When TiPb2S3Se3 [P3m1] is calculated with PBEsol+DMFT, the largest long-lived d-shell local moment in the paramagnetic state is 0.000 μB, the largest instantaneous d-shell magnetic moment is 1.424 μB and the quasi-particle mass in units of the bare band mass is 1.008.